r2SCAN+rVV10 predicts that Bi$_2$Mg$_2$Sr (space group #164) has an energy of formation of -0.75 eV per atom.
r2SCAN+U predicts that RbTlNpBr6 (space group P-31c) has a field gradient Vzz (Rb) of 1.87 ×10²¹ V/m², a field gradient's asymmetry (Rb) of 0.00, a quadrupole coupling size (Rb) of 6.02 MHz, a highest NQR line (Rb) of 3.01 MHz, a field gradient Vzz (Tl) of 4.93 ×10²¹ V/m² and a field gradient's asymmetry (Tl) of 0.00.
r2SCAN gives Cu$_3$GaNi (space group #63) a unscreened plasma energy of free electrons of 6.02 eV, a least unscreened plasma energy over polarisations of 5.30 eV, a lowest plasmon of 13.07 eV, a plasmonic quality −ε1/ε2 at 633 nm of 0.53, a sunlight absorbed by an opaque piece of 31 % and a daylight through a 10 nm film of 25 %.
r2SCAN predicts that F$_6$IrTl (space group #166) has a hole mass (in the ab plane) of 5.8 m_e and a hole mass (along c) of 3.3 m_e.
r2SCAN gives MgPuRhRu (space group #216) a net moment of 1.05 μB per atom.
r2SCAN+U predicts that O$_8$V$_3$Zn (space group #11) has an other spins edge below the valence band top of 1.88 eV and an other spins edge above the conduction band bottom of 0.19 eV.
r2SCAN gives La4Cu5Sb8 (space group P4mm) a nearest neighbours (Cu–Sb) of 2.50 Å, a nearest neighbours (Sb–Sb) of 3.13 Å and a nearest neighbours (La–Sb) of 3.28 Å.
r2SCAN+rVV10 gives BaYAuSe3 (space group C2/m) a field gradient Vzz (Ba) of 4.18 ×10²¹ V/m², a field gradient's asymmetry (Ba) of 0.31, a quadrupole coupling size (Ba) of 23.9 MHz, a highest NQR line (Ba) of 12.1 MHz, a field gradient Vzz (Y) of 2.28 ×10²¹ V/m² and a field gradient's asymmetry (Y) of 0.79.
HSE06 predicts that lanthanum fluorosulfide (space group #194) has a calculated band gap of 3.91 eV. Measurements on LaSF (tetragonal, PbFCl type, P4/nmm) find an optical gap of 3.0 eV (diffuse reflectance).
r2SCAN gives Mg$_3$Pd$_5$ (space group #65) a calculated band gap of 0.00 eV.
r2SCAN gives Nb2RuB2 (space group P4/mbm) (remark: metallic, and in good metals electrons carry most of the heat) a bulk over shear modulus of 1.67, a longitudinal sound speed of 7.68 km/s, a transverse sound speed of 4.43 km/s, a mean sound speed of 4.91 km/s, a Debye temperature of 642 K and a minimum lattice thermal conductivity of 1.8 W/(m K).
r2SCAN+U gives AcNp$_2$O$_7$Rb$_2$ (space group #4) a nearest neighbours (Np–O) of 1.95 Å, a nearest neighbours (Ac–O) of 2.58 Å and a nearest neighbours (Rb–O) of 2.78 Å.
r2SCAN gives Hf$_3$Ni$_{12}$Sc (space group #123) a states at the Fermi level of 0.23 per eV per atom.
r2SCAN+rVV10 gives C4H9FNO3P (space group P212121) a hole mass (along b) of 12 m_e, a hole mass (along c) of 23 m_e and a hole mass (along a) of 27 m_e.
r2SCAN predicts that Co$_2$NSbSr (space group #63) has a volume of 16.9 Å³ per atom.
r2SCAN gives CrRh5Ga4 (space group Pmmm) (remark: metallic, and in good metals electrons carry most of the heat) a bulk over shear modulus of 2.47, a longitudinal sound speed of 5.49 km/s, a transverse sound speed of 2.81 km/s, a mean sound speed of 3.15 km/s, a Debye temperature of 393 K and a minimum lattice thermal conductivity of 1.1 W/(m K).
r2SCAN gives Heusler Cu$_2$InTi (remark: metallic, and in good metals electrons carry most of the heat) an electronic thermal conductivity by Wiedemann Franz at 300 K of 40 W/(m K), a bulk over shear modulus of 2.55, a longitudinal sound speed of 5.04 km/s, a transverse sound speed of 2.56 km/s, a mean sound speed of 2.87 km/s, a Debye temperature of 347 K and a minimum lattice thermal conductivity of 0.93 W/(m K).
r2SCAN+rVV10 gives CsLiPbS$_2$ (space group #12) a hole mass (along a) of 1.2 m_e and a hole mass (along b) of 2.7 m_e.
r2SCAN predicts that Dy$_5$Tl$_3$ (space group #140) has a wavelength (dip in reflectance) of 480 nm and a reflectance (dip in reflectance) of 31 %.
r2SCAN predicts that AgNSr$_2$ (space group #63) has a colour CIELAB (L*) of 74, a colour CIELAB (a*) of -1, a colour CIELAB (b*) of 5 and a colour CIELAB (C*) of 5.
r2SCAN shifted to the HSE06 gap predicts that MoNb$_2$O$_8$ (space group #1) has a refractive index at 589 nm (at 21° from a) of 2.19, a refractive index at 589 nm (at 33° from c) of 2.27 and a refractive index at 589 nm (at 30° from b) of 2.34.
r2SCAN predicts that Ag$_2$BiNaO$_4$ (space group #129) has a plasma frequency of 1.72 eV, a rms Fermi velocity of 2.72 ×10⁵ m/s, a resistivity times mean free path of 49.9 ×10⁻¹⁶ Ω m², a lowest plasma frequency of 1.04 eV, a highest plasma frequency of 1.97 eV and a resistivity times mean free path along best axis of 40.0 ×10⁻¹⁶ Ω m².
r2SCAN predicts that FrTl5F6 (space group C2/m) has a nearest neighbours (Tl–F) of 2.52 Å and a nearest neighbours (Fr–F) of 2.96 Å.
r2SCAN gives Ag$_4$Ba$_3$Zn$_2$ (space group #12) a volume of 29.3 Å³ per atom.